Within PBEsol on HSE06 geometries, a nearest-neighbor Mn_Ga–F_N pair in hexagonal GaN (charge +2, spin 2, about Cs symmetry, nucleus: Ga with 4 N at 1.94 to 1.98 Å, 3.14 Å from the atom with the most spin, mean of 2 alike) is found to have an e²qQ/h for ⁶⁹Ga of 10.0 MHz and a net unpaired spin inside the atomic Voronoi polyhedron of 0.012 electrons.

the rupture of the Si–N bond of Si(NHSiH3)(OH)2-NHSiH3 (a molecular model of silicon nitride) by the OH⁻ anion together with the N(CH3)4⁺ cation in water (with 3 extra water molecules treated explicitly, 1 mol L⁻¹ preassembled etchant, via an associative pathway) was studied in LC-ωPBE-D3(BJ)/SMD//B3LYP-D4 (remark: this method missed its lab check), where its Gibbs free energy of the reactant complex relative to the separated reactants at 25 °C equals -17.6 kJ/mol, its free energy of the Si–O bond-forming transition state TS1 relative to the isolated reactants at 25 °C equals 40.4 kJ/mol, its G_rel of the 1st intermediate (adduct, T = 25 °C, referenced to separated reactants) equals 12.1 kJ/mol, its ΔG of TS2 vs. separated reactants (H transfer, 25 °C) equals 40.6 kJ/mol, its ΔG(IM2) relative to isolated reactants (adduct, T = 25 °C) equals 35.2 kJ/mol and its product-complex free energy at 25 °C, referenced to the free reactants equals -32.8 kJ/mol.

N diffusing through the bulk of bcc Ta was studied in DFT-PBEsol (remark: the same calculation in r2SCAN missed its lab check), where its Q_d, including any defect formation equals 1.55 eV.

The reaction O-H* + O-InCl2* → (O)2InCl* + HCl (later ligand exchange; following O-H* + InCl3 → O-InCl2* + HCl; the grafted In is bonded to one O and one OH of the surface) on bixbyite In2O3(111) ALD starting surface with 3.4 bridging hydroxyls (OH) per nm² (surface supercell of 1.78 nm²) was studied in transition-state theory on rev-vdW-DF2//r²SCAN+rVV10 (remark: r2SCAN+rVV10 missed its lab check on barriers; the products lie above the transition state), where its log10 of k in 1/s for the activated step at a temperature of 100 °C equals -14.3, its log10 of k in 1/s for the activated step at a temperature of 200 °C equals -8.4, its log10 of k in 1/s for the activated step at a temperature of 300 °C equals -4.6 and its log10 of k in 1/s for the activated step at a temperature of 400 °C equals -1.9.